DFT results

r²SCAN gives glassy Co71Ta20Zr9 (remark: a learned potential made the glass; this method failed its lab check) a lattice component of the thermal conductivity at room temperature of 0.63 W/m-K. r2SCAN+rVV10 gives Ge17Sb50Se33 glass (remark: a learned potential made the glass; its conductivities tend to be high) a 300 K min. thermal conductivity (Cahill-Pohl) of 0.30 W/m-K, a glass-limit thermal conductivity from Cahill's formula for T ≫ ΘD of 0.30 W/m-K, a longitudinal wave velocity of 2.52 km/s and a transverse speed of sound of 1.38 km/s. r2SCAN+rVV10 gives amorphous Zr51Ti49 oxide (remark: a learned potential made the glass; this method failed its lab check; its conductivities tend to be low) a diffuson thermal conductivity (Allen-Feldman) at room temperature of 1.11 W/m-K and a coefficient of thermal diffusivity at room temperature of 0.425 mm²/s. r2SCAN+rVV10 predicts that Si0.67Y0.33O1.835 glass (remark: a learned potential made the glass) has a mass density (ρ) of 3.386 g cm⁻³, a modulus of elasticity in tension of 84.445 GPa, a mean cation coordination number of 4.792, an average bond length of 1.929 Å and a formation energy per atom of -3.255 eV/atom. r2SCAN+rVV10 gives amorphous Hf61Si24Zr15 oxynitride with 23% N (remark: a learned potential made the glass) an average Z*(Hf) of 4.82 e, an average Z*(N) of -2.91 e, an average Z*(O) of -2.39 e, an average Z*(Si) of 3.44 e and an average Z*(Zr) of 4.99 e. r2SCAN+rVV10 gives amorphous Ti74Nb20Si6 oxide (remark: a learned potential made the glass; this method failed its lab check; its conductivities tend to be low) an Allen–Feldman κ at 600 K of 1.29 W/m-K. r²SCAN predicts that glassy Ni48P25Zr27 (remark: a learned potential made the glass; this method failed its lab check) has a total thermal conductivity k (100 K) of 1.52 W/m-K, a total thermal conductivity k (150 K) of 2.12 W/m-K, a total thermal conductivity k (200 K) of 2.66 W/m-K, a total thermal conductivity k (250 K) of 3.18 W/m-K, a total thermal conductivity k (400 K) of 4.73 W/m-K and a total thermal conductivity k (500 K) of 5.78 W/m-K. r2SCAN+rVV10 gives Hf0.62La0.38OxNy glass (N/(N+O) = 0.47) (remark: a learned potential made the glass) an ε∞ of 5.60 and a static relative permittivity of 26.1. HSE gives Ga on Si's site in amorphous Hf2Si2O5N2 (mean over sites) (remark: this method missed its lab check in oxides; a learned potential made the glass; only 3 of 6 sites gave a value) an ε_vert(0→-1) − E_VBM of 1.96 eV, a vertical defect level below Ec, charge state 0 to -1 of 2.40 eV, an ε_vert(-3→-2) − E_VBM of 1.38 eV and a vertical defect level below Ec, charge state -3 to -2 of 3.13 eV. r2SCAN+rVV10 predicts that Hf0.55Y0.4Ba0.05O1.75 glass (remark: a learned potential made the glass) has a mass density (ρ) of 7.544 g cm⁻³, a modulus of elasticity in tension of 122.910 GPa, a mean cation coordination number of 6.444, an average bond length of 2.228 Å and a formation energy per atom of -3.775 eV/atom. HSE predicts that the Yb(La) defect in O0.6364La0.1818Si0.1818 glass (averaged over sites) (remark: this method failed its lab check; a learned potential made the glass; the carrier often lies away from the defect) has a donor level (0/+) above Ev of 0.80 eV and a donor ionization energy (0/+) of 5.03 eV. r2SCAN+rVV10 predicts that Zn0.57Si0.22Sn0.21O1.43 glass (remark: a learned potential made the glass) has a harmonic phonon specific heat at 100 K of 0.216 J/g·K, a harmonic phonon specific heat at 150 K of 0.312 J/g·K, a harmonic phonon specific heat at 200 K of 0.387 J/g·K, a harmonic phonon specific heat at 250 K of 0.444 J/g·K, a harmonic phonon specific heat at room temperature of 0.487 J/g·K and a harmonic phonon specific heat at 400 K of 0.545 J/g·K. HSE gives the Cl(N) defect in Al0.4286O0.4286N0.1429 glass (averaged over sites) (remark: this method missed its lab check in oxides; a learned potential made the glass; only 1 of 6 sites gave a value) an ε_vert(0→-1) − E_VBM of 5.49 eV and a vertical defect level below Ec, charge state 0 to -1 of -0.72 eV. r2SCAN+rVV10 gives Ti0.55Hf0.27Al0.18O1.91 glass (remark: a learned potential made the glass) a 300 K min. thermal conductivity (Cahill-Pohl) of 1.1 W/m-K, a glass-limit thermal conductivity from Cahill's formula for T ≫ ΘD of 1.3 W/m-K, a longitudinal wave velocity of 5.74 km/s and a transverse speed of sound of 3.09 km/s. r2SCAN+rVV10 predicts that amorphous Al66Y34 oxide (remark: a learned potential made the glass; this method failed its lab check; its conductivities tend to be low) has an Allen–Feldman κ at 100 K of 0.468 W/m-K, an Allen–Feldman κ at 150 K of 0.687 W/m-K, an Allen–Feldman κ at 200 K of 0.850 W/m-K, an Allen–Feldman κ at 250 K of 0.968 W/m-K, an Allen–Feldman κ at 400 K of 1.16 W/m-K and an Allen–Feldman κ at 500 K of 1.23 W/m-K. r2SCAN+rVV10 gives Si0.4Y0.32B0.28O1.7 glass (remark: a learned potential made the glass) a mass density (ρ) of 3.294 g cm⁻³, a modulus of elasticity in tension of 75.540 GPa, a mean cation coordination number of 4.545, an average bond length of 1.893 Å and a formation energy per atom of -3.137 eV/atom. r2SCAN with HSE06's shift gives Si0.64Ca0.23Zr0.13OxNy glass (N/(N+O) = 0.44) (remark: a learned potential made the glass) a theoretical optical band gap Eg from the Tauc plot of 3.705 eV and a n (λ = 633 nm) of 1.909. HSE predicts that the Ce(Hf) defect in O0.6667Hf0.1667Si0.1667 glass (remark: this method failed its lab check; a learned potential made the glass) has a site-to-site standard deviation of the ε(+1/0) transition level relative to the valence band maximum of 0.19 eV and a site-to-site standard deviation of the ε(0/-1) transition level relative to the valence band maximum of 0.20 eV. r2SCAN+rVV10 predicts that amorphous Pb50Bi30Ba20 oxide (remark: a learned potential made the glass) has a harmonic phonon specific heat at 500 K of 0.240 J/g·K and a harmonic phonon specific heat at 600 K of 0.244 J/g·K. r2SCAN+rVV10 predicts that As17Ge12Sb27Se44 glass (remark: a learned potential made the glass) has an ε∞ of 11.3 and a static relative permittivity of 21.2. r2SCAN+rVV10 gives amorphous Si89La11 oxynitride with 21% N (remark: a learned potential made the glass; this method failed its lab check; its conductivities tend to be low) an Allen–Feldman κ at 600 K of 1.07 W/m-K. r²SCAN gives amorphous Si80La10Mg10 oxide (remark: a learned potential made the glass) a formation energy per atom of -2.979 eV/atom. r²SCAN predicts that amorphous Si80La20 oxynitride with 62% N (remark: a learned potential made the glass) has a static relative permittivity of 11.980. r2SCAN+rVV10 gives amorphous Ta56Pb44 oxide (remark: a learned potential made the glass) a mass density (ρ) of 8.041 g cm⁻³, a modulus of elasticity in tension of 53.430 GPa, a mean cation coordination number of 5.589, an average bond length of 2.209 Å and a formation energy per atom of -2.530 eV/atom.